Crystal	Space group	Theory	Result
triclinic Hf2Te3	P-1	r2SCAN+rVV10	partial DOS of Hf 5d states at EF per eV and Hf atom 0.93; partial DOS of Te 5s states at EF per eV and Te atom 0.007; partial DOS of Te 5p states at EF per eV and Te atom 0.10
trigonal ULi2Cs3Cl9	P-3m1	r2SCAN+U	depth of the other spin channel's band edge below the valence band maximum 0.65 eV; energy separation between the spin-up and spin-down conduction band minima 0.93 eV
monoclinic Au2RbCs3Sb2	Pm	r2SCAN+rVV10	formation enthalpy -0.61 eV/atom
tetragonal Zn4TiSc3	P4/mmm	r2SCAN	volume 17.7 A^3/atom
orthorhombic La2BaS4	Cmcm	r2SCAN+rVV10	Pugh ratio (K/G) 2.36; P-wave velocity VP 4.55 km s⁻¹; shear-wave speed cs 2.37 km s⁻¹; Debye sound velocity vD 2.65 km s⁻¹; Debye temp. 256 K; amorphous limit of the lattice thermal conductivity 0.55 W m-1 K-1
monoclinic C4H8N6O2	P2_1/c	r2SCAN+rVV10	electron DOS effective mass 10 m₀; effective conduction band density of states (300 K) 8.2e+20 cm⁻³; energy separation between the two lowest conduction bands 0.00 eV; hole mass 4.8 m₀; hole DOS effective mass 6.4 m₀; hole effective density of states (Nv) at 300 K 4e+20 cm⁻³
cubic Co6Sc12Te	Im-3	r2SCAN	average Bader volume per Sc atom 14.0 Å3; average Bader volume per Co atom 24.2 Å3; average Bader volume per Te atom 40.1 Å3
trigonal InYPbCl6	P-31c	r2SCAN+rVV10	theoretical smallest same-k valence-to-conduction gap with SOC 3.09 eV
Ni15Al4As	P4/mmm	r2SCAN	formation enthalpy -0.37 eV/atom
monoclinic PbMo3B4O12	C2	r2SCAN+U	energy separation to the next valence band of the same spin 0.01 eV
hexagonal YK2F6	P-62m	HSE06	theoretical single-spin-channel band gap 10.04 eV
orthorhombic RhTi3Si3	Cmcm	r2SCAN	reflectivity (450 nm) 46 %; reflectivity (550 nm) 50 %; reflectivity (633 nm) 53 %; reflectivity (650 nm) 54 %